Task: estimate the r2SCAN result for AlB4Lu in Pbam, no. 55.
Answer: lowest plasma frequency of any direction 3.12 eV, highest plasma frequency of any direction 5.44 eV, plasma frequency along a 3.31 eV, plasma frequency along b 3.12 eV, plasma frequency along c 5.44 eV and root-mean-square Fermi velocity 7.32 10⁵ m/s

Q: What does HSE06+D3 give for ordered GdI0.5Cl2.5 in Pm, no. 6 (remark: without scattering by spins)?
A: The lattice thermal conductivity along a at 300 K by the Boltzmann equation in HSE06 is 0.97 W/(m K), the lattice thermal conductivity along b at 300 K by the Boltzmann equation in HSE06 is 2.08 W/(m K), the lattice thermal conductivity along c at 300 K by the Boltzmann equation in HSE06 is 0.90 W/(m K), the lattice thermal conductivity in its best direction at 300 K by the Boltzmann equation in HSE06 is 2.08 W/(m K) and the mean lattice thermal conductivity with one isotope of each element at 300 K by the Boltzmann equation in HSE06 is 1.29 W/(m K).